With r2SCAN+rVV10, we obtain for rock salt AlN with Ca on 8.33% of the cation sites and Si on 8.33% of the cation sites (stress-free, one quasi-random Al40Ca4Si4N48 cell) (remark: this method missed its lab check) an energy relative to the wurtzite phase of 345.5 meV per formula unit.
With LDA, we obtain for planar-constrained hexagonal h-AlN with 16.7% of the cations replaced by Ca and 16.7% by Hf (stress-free, one quasi-random Al32Ca8Hf8N48 cell) (remark: not checked against measurements) an energy relative to the wurtzite phase of 111.0 meV per formula unit.